First-principles data

MoHOCl3 + H → MoOCl3 + H2 reaction with all species adsorbed on Mo(110)
functional: r²SCAN+rVV10//rev-vdW-DF2
remark: this method puts whole depositions too far uphill
Δ_rE for separately adsorbed species: 0.52 eV

monoclinic Hf0.5Zr0.5O2 of space group P21/c doped with Y at a 6.25% cation-site fraction and F at a 3.12% anion-site fraction, relaxed lattice parameters and positions (zero stress), one Hf15Zr15Y2O62F2 SQS, no configurational averaging
functional: r²SCAN+rVV10
⟨ε^S⟩, static relative permittivity: 18.1
lowest eigenvalue of the clamped static dielectric tensor: 15.2
ε_2^S (static, ε_1^S ≤ ε_2^S ≤ ε_3^S, principal values): 18.8
largest principal static relative permittivity ε^S: 20.3

Sn-doped InP (F-43m, 6.25% of In sites substituted, 1.2×10²¹ cm⁻³), neutral dopants in a periodic supercell, lattice constants fixed at the undoped r2SCAN+rVV10 values, without SOC
functional: HSE06 on r²SCAN geometries
remark: not checked against measurements
computed undoped band-gap energy E_g0: 1.389 eV

amorphous mixed oxide of indium, gallium and zinc in the atomic proportions 2:3:1, O atom (bonded to 1 In, 1 Ga and 1 Zn; 3.53 Å from the defect) at an O vacancy holding one H (charge -1; as H on metal; the missing O was bonded to 2 In and 1 Ga; nearest metals Ga at 1.8 Å, In at 2.2 Å, In at 2.2 Å, Ga at 3.4 Å and In at 3.5 Å)
functional: r2SCAN
remark: such values missed their lab check; a learned potential made the glass; it may ionize in a larger cell; metals trap two of the electrons, and in HSE06 such forms are almost never as stable as charge +1; includes a lasting rearrangement of the glass; the sign means little, as η is near 1
¹⁷O C_Q: 3.86 MHz
EFG asymmetry parameter η: 0.93

gaseous HfBr3⁺, singlet, cation of: hafnium tribromide
functional: ωB97X-D3(BJ)
zero-point vibrational energy: 0.070 eV

BP in F-43m, #216, non-dissociated screw dislocation, b = 1/2⟨110⟩, line direction ⟨110⟩, lowest-energy core found, periodic dislocation dipole, core separation 16 Å
functional: r2SCAN
remark: not checked against measurements
shortest B–P bond in the dislocation core: 1.87 Å
maximum B–P bond length at the dislocation core: 2.12 Å
P-P bond length at the dislocation core: 2.36 Å
B-B bond length at the dislocation core: 1.88 Å

HfSiO4 in I4_1/amd, #141, N-vacancy pair (N_O–V_O), charge +2, spin 1/2, about Cs symmetry, nucleus: Si with 3 O at 1.63 Å and 1 N at 1.77 Å, 1.77 Å from the atom with the most spin
functional: HSE06
N↑ − N↓ in the atom's Voronoi cell: 0.013 electrons
l = 0 projected spin population in the atom's PAW sphere: -0.004 electrons
p-orbital spin population in the atom's PAW sphere: -0.004 electrons
d contribution to the site's PAW-sphere spin magnetisation: 0.007 electrons

an isolated pair of neutral Ti and V atoms, lowest electronic state found, spin-unrestricted
functional: scalar-relativistic Hartree-Fock
remark: unlike r2SCAN's
number of excess majority-spin electrons at a distance of 1.8 Å: 1

Ni2Si in Pnma, #62, H interstitial defect, other low-energy H position, 3 Ni + 2 Si coordination, distance to nearest ideal Ni site 1.58 Å
functional: r2SCAN
remark: not checked against measurements
relative energy E_rel with respect to the site most favoured by r2SCAN (H with 5 Ni and 1 Si neighbours, no zero-point correction): 0.24 eV

aqueous [AuI2]⁻, linear, singlet
functional: B3LYP-D4/C-PCM with no outer waters
zero-point energy: 2.5 kJ mol⁻¹
harmonic wavenumber of the symmetric Au–ligand stretch: 138 cm^-1
number of atoms coordinated to Au: 2

gaseous GaMe2(AsH3), name: (arsine)dimethylgallium
functional: ωB97M-V//ωB97X-D3(BJ)
Ga(4p) character of the attached electron's orbital at the anion's equilibrium geometry: 36 %
Ga(4s) character of the attached electron's orbital at the anion's equilibrium geometry: 26 %
C(2p) character of the attached electron's orbital at the anion's equilibrium geometry: 14 %
H(1s) character of the attached electron's orbital at the anion's equilibrium geometry: 10 %
excess-electron orbital weight outside the occupied free-atom shells (relaxed anion): 6 %
root-mean-square (RMS) radius of the orbital occupied by the extra electron in the geometry-optimized anion: 2.3 Å

Ge–Y pair (neutral atoms, isolated), lowest unrestricted SCF solution located
functional: scalar-relativistic r²SCAN
total spin squared ⟨S²⟩ at an interatomic distance of 0.7 Å: 3.76
total spin squared ⟨S²⟩ at an interatomic distance of 0.8 Å: 0.75
total spin squared ⟨S²⟩ at an interatomic distance of 0.9 Å: 0.75
total spin squared ⟨S²⟩ at an interatomic distance of 1 Å: 0.75
total spin squared ⟨S²⟩ at an interatomic distance of 1.1 Å: 0.75
total spin squared ⟨S²⟩ at an interatomic distance of 1.2 Å: 0.75

gaseous MnCl(CO)5
functional: PBE0-D3(BJ)
distance from the central Mn to the ligand Cl atom: 2.352 Å
minimum Mn-C distance from the central atom to a ligand: 1.799 Å
longest Mn-C bond length, centre to ligand: 1.858 Å
IAO charge on the central Mn: 0.48 e
central-atom Mn charge from Bader charge analysis: 1.06 e

reaction Al(N(CH3)2)2Cl* → Al(N(CH3)2)Cl* + N(CH3)2* on Al-terminated θ-CuAl2(001)
functional: RPBE//rev-vdW-DF2
remark: this method puts whole depositions too far uphill
Δ_rE for separately adsorbed species: 0.11 eV

ZrO2 in the polar orthorhombic Pca2_1 structure with Gd replacing 3.12% and Sc replacing 3.12% of the cations, charge-balanced by vacancies on 1.56% of the O sites, 0 GPa, one Zr30GdScO63 quasirandom supercell, lowest of the unconstrained ferroelectric switching paths found, 32 formula units
functional: r²SCAN+rVV10
remark: 4f levels left out
transition-state cell volume normalized per cation site: 34.11 Å3
computed energy band gap (at the transition state): 4.10 eV

an isolated pair of neutral He and W atoms, lowest electronic state found, spin-unrestricted
functional: scalar-relativistic r²SCAN
total spin squared ⟨S²⟩ at an interatomic distance of 0.1 Å: 6.02
total spin squared ⟨S²⟩ at an interatomic distance of 0.125 Å: 6.02
total spin squared ⟨S²⟩ at an interatomic distance of 0.15 Å: 6.02
total spin squared ⟨S²⟩ at an interatomic distance of 0.2 Å: 6.02
total spin squared ⟨S²⟩ at an interatomic distance of 0.25 Å: 6.03
total spin squared ⟨S²⟩ at an interatomic distance of 0.3 Å: 6.03